{"formula": "Sr2AgCuAs2", "sg": "P-6m2", "xc": "AM05", "ΔE_f [eV/atom]": -0.8}
{"formula": "monoclinic Ag2 Bi1 Sb1 Se4", "sg": "P2/m", "xc": "DFT-HSE06", "ΔE_f [eV/atom]": -0.2}
{"formula": "Au3Hg2", "sg": "I4/mmm", "xc": "r2SCAN+SOC", "remark": "doubtful: it includes the strain energy of another functional's geometry", "ΔE_f [eV/atom]": 0.1}
{"formula": "tetragonal Ga2 N4 Sn1 Zn1", "sg": "I-42m", "xc": "PET-OMat-S (machine-learned potential)", "ΔE_f [eV/atom]": -0.3}
{"formula": "trigonal Ag1 In3 La2", "sg": "P3m1", "xc": "PET-MAD-S 1.6 (machine-learned potential)", "ΔE_f [eV/atom]": -0.6}
{"formula": "tetragonal Cd1 Ge1 N2", "sg": "I-42d", "xc": "DFT-PBEsol", "ΔE_f [eV/atom]": -0.1}
{"formula": "orthorhombic Ca3 Ni2 O5", "sg": "Immm", "xc": "WC", "remark": "doubtful: it includes the strain energy of another functional's geometry", "ΔE_f [eV/atom]": -2.3}
{"formula": "tetragonal Al5 Cu4 Rh1", "sg": "P4/mmm", "xc": "DFT-HSE06", "remark": "doubtful: it includes the strain energy of another functional's geometry", "ΔE_f [eV/atom]": -0.4}
{"formula": "NbFe4", "sg": "I4/mmm", "xc": "PET-OMat-S (machine-learned potential)", "ΔE_f [eV/atom]": 0.0}
{"formula": "tetragonal Au1 Pd1 Si2 Sr1", "sg": "I-4m2", "xc": "DFT-PBEsol", "ΔE_f [eV/atom]": -0.7}
{"formula": "cubic Co7 Rh1", "sg": "Fm-3m", "xc": "DFT-PBEsol", "ΔE_f [eV/atom]": 0.1}
{"formula": "hexagonal Cu1 Sn1 Y1", "sg": "P6_3mc", "xc": "SevenNet-l3i5 (machine-learned potential)", "ΔE_f [eV/atom]": -0.6}
{"formula": "monoclinic Ge1 Pb3 S1 Se3", "sg": "Cm", "xc": "PET-MAD-S 1.6 (machine-learned potential)", "ΔE_f [eV/atom]": -0.5}
{"formula": "trigonal ordered Mo0.5W1.5Ta", "sg": "P-3m1", "xc": "r2SCAN+SOC", "ΔE_f [eV/atom]": -0.1}
{"formula": "tetragonal Al2 Rh1 V5", "sg": "P-4m2", "xc": "DFT-r2SCAN", "ΔE_f [eV/atom]": -0.4}
{"formula": "monoclinic ordered Sn0.4Si0.3Ge0.3", "sg": "Cm", "xc": "DFT-HSE06", "ΔE_f [eV/atom]": 0.1}
{"formula": "chalcopyrite ZnGeAs2", "sg": "I-42d", "xc": "DFT-r2SCAN", "ΔE_f [eV/atom]": -0.2, "experiment": "formation enthalpy -73.2 kJ/mol, or -0.19 eV/atom"}
{"formula": "rhombohedral Al1 Ga1 In3 N5", "sg": "R3m", "xc": "vdW-DF3-opt2", "ΔE_f [eV/atom]": -0.4}
{"formula": "trigonal Pb2 Sr1 Te3", "sg": "P-3m1", "xc": "PET-MAD-S 1.6 (machine-learned potential)", "ΔE_f [eV/atom]": -1.0}
{"formula": "monoclinic Fr1 H3 K1 Rb1", "sg": "C2/m", "xc": "r2SCAN+rVV10", "ΔE_f [eV/atom]": -0.3}
{"formula": "rhombohedral Bi2 Ca1 S4", "sg": "R-3m", "xc": "BEEF-vdW", "ΔE_f [eV/atom]": -0.9}
{"formula": "rhombohedral In1 N1 Zr2", "sg": "R3m", "xc": "DFT-PBEsol", "ΔE_f [eV/atom]": -1.2}
{"formula": "rhombohedral C1 Cd1 Ti2", "sg": "R3m", "xc": "PET-OMat-S (machine-learned potential)", "ΔE_f [eV/atom]": -0.6}
{"formula": "TiPdCu", "sg": "I4mm", "xc": "PET-MAD-S 1.6 (machine-learned potential)", "ΔE_f [eV/atom]": -0.4}